HfCo2 in Fd-3m, neutral Co vacancy, 24-atom cell / r2SCAN meta-GGA / DOS near E_F (about ±0.4 eV): 0.859 states/eV per atom / degree of spin polarisation around E_F: -30.88 % / net spin magnetisation per cell: 14.24 Bohr magnetons / maximum local spin moment: 1.243 Bohr magnetons
ThSi2-type yttrium disilicide in I41/amd, #141, Ce_Y center, on 1 of 10 sublattice sites / r²SCAN-L / DOS near E_F (about ±0.4 eV): 0.617 states/eV per atom